Simulation summary

ωB97M-V/SMD//B3LYP-D4 gives the first intermediate in the aqueous cleavage of the Si-P bond of SiH2(OH)-PH2 (a cluster model of phosphorus-doped silicon) by NH2O⁻ (3 further explicit waters, etchant at 1 mol/L, associative path; at this point: adduct) a Si(central)–P(leaving) Wiberg index of 0.88, an IAO net charge q(Si) of the central atom of 1.02 e and a leaving-phosphorus IAO charge of -0.24 e.